First-principles data

With HSE06, we obtain for Y10O10Te3SCl2 (R3m) a theoretical band gap of 1.52 eV. Calculations on LaFe4Si2 (P63/mmc) with r2SCAN yield a theoretical band gap of 0.00 eV. With HSE06, we obtain for LiCuTe (P4/nmm) a theoretical band gap of 2.03 eV. Calculations on ThC (Cm) with r2SCAN yield a theoretical band gap of 0.00 eV. Measurements on ThC (Fm-3m) find a band gap of 0 eV (a metal, no gap). With r2SCAN, we obtain for Zr2TiNbSb2 (Immm) a theoretical band gap of 0.00 eV. With HSE06, we obtain for Tl3Lu2CuCd3Zn3Mn2S13 (Cm) a theoretical band gap of 1.17 eV. With r2SCAN, we obtain for BaSiBi (P63/mmc) a theoretical band gap of 0.00 eV. With r2SCAN, we obtain for YRhTiO5 (C2/c) a theoretical band gap of 0.57 eV. Calculations on Sn3Se7 (P-1) with r2SCAN+rVV10 yield a theoretical band gap of 0.33 eV. With r2SCAN+U, we obtain for CrSbO4 (P21212) a theoretical band gap of 1.85 eV. Calculations on CaMnAl2O6 (C2/m) with r2SCAN+U yield a theoretical band gap of 3.28 eV. With r2SCAN+rVV10, we obtain for IrI2Br2 (Immm) a theoretical band gap of 0.00 eV. Calculations on Sr2YAlO5 (Fmmm) with r2SCAN yield a theoretical band gap of 3.97 eV. Calculations on AsS2 (P21) with HSE06 yield a theoretical band gap of 2.06 eV. With HSE06, we obtain for TlSr4Hf12TaO32 (P1) a theoretical band gap of 4.76 eV. With r2SCAN, we obtain for Ca6ZrO8 (Fm-3m) (no spin) a theoretical band gap of 4.63 eV.